First-principles data

When ZnAlPO (Pca2_1, #29) is calculated with hybrid DFT (HSE06), the theoretical smallest direct gap is 2.378 eV.